DFT results

orthorhombic Ca2Ir3RhP4 (space group C222, No. 21), S on the P site (S_P) (site 1 of 3), 1 in every 12 substituted
functional: r2SCAN+SOC
density of states within about 0.4 eV of the Fermi level: 0.402 states/eV per atom

tetragonal Ru2Pt2NiAl5 (space group P4/mmm, No. 123), (110) slab, t_film = 4.3 Å
functional: optPBE-vdW
remark: doubtful: it includes the strain energy of another functional's geometry
surface energy: 1.77 J/m2

rhombohedral Lu2PbCl2 (space group R-3m, No. 166), 2D form, number of layers: 1
functional: HSE03
calculated band gap: 0.15 eV

TiNb5C3 (space group R3), neutral Ti vacancy, 36-atom cell, from the pure elements
functional: r2SCAN meta-GGA
formation energy: 5.16 eV

monoclinic Ge3Si8C (space group Cm, No. 8)
functional: HSEsol+SOC
density of states within about 0.4 eV of the Fermi level: 0.034 states/eV per atom

InGa3P3As (space group R3m), (11-20) surface, 7.9 Å film
functional: HISS
remark: doubtful: it includes the strain energy of another functional's geometry
surface energy: 0.73 J/m2

CeRhPb (space group P-62m), neutral Ce-on-Rh antisite (next to 3 Ce and 6 Pb), 27-atom cell
functional: DFT (PBEsol)
density of states within about 0.4 eV of the Fermi level: 3.042 states/eV per atom
spin polarisation near the Fermi level: 9.79 %
net spin moment of the cell: 1.801 μB
largest spin moment on one atom: 0.642 μB

alpha-FeSi2, Al on the Si site (Al_Si), 1 in every 36 substituted
functional: DFT (PBEsol)
density of states within about 0.4 eV of the Fermi level: 0.382 states/eV per atom

C40 CrSi2 (space group P6222, No. 180), Cd on the Si site (Cd_Si), 1 in every 18 substituted
functional: SevenNet-l3i5 (machine-learned potential)
substitution energy: 2.77 eV

trigonal Ca3Mg2Cu2P4 (space group P-3m1, No. 164), neutral antisite Ca on the Mg sublattice (Ca_Mg), pure-element reservoirs, 33-atom supercell
functional: SevenNet-0 (machine-learned potential)
formation energy: 0.04 eV

monoclinic LaAg5Zn7 (space group C2, No. 5)
functional: DFT (PBEsol)
lattice constant a: 10.62 Å
lattice constant b: 8.968 Å
lattice constant c: 5.434 Å

trigonal Al5BN3As3 (space group P3m1, No. 156), Te on the As site (Te_As) (site 3 of 3), 1 in every 12 substituted
functional: MACE-MPA-0 (machine-learned potential)
substitution energy: 1.30 eV

orthorhombic VPtB (space group Cmcm, No. 63), (001) slab, t_film = 7.3 Å
functional: DFT (PBEsol)
density of states within about 0.2 eV of the Fermi level: 0.816 states/eV per atom

orthorhombic IrPTe (space group Pmn21, No. 31), (010) slab, t_film = 19.6 Å
functional: sX-LDA
calculated band gap: 0.00 eV

monoclinic ordered Sn0.25Ge0.75O2 (space group C2, No. 5), Al on the Ge site (Al_Ge) (site 2 of 2), 1 in every 6 substituted
functional: r2SCAN meta-GGA
calculated widest gap near the Fermi level: 3.274 eV
calculated gap between filled and empty levels: 0.169 eV

monoclinic Sr2Sb2O2Se3 (space group C2/m, No. 12)
functional: OFR2
hole mass (harmonic mean over directions): 0.334 m_e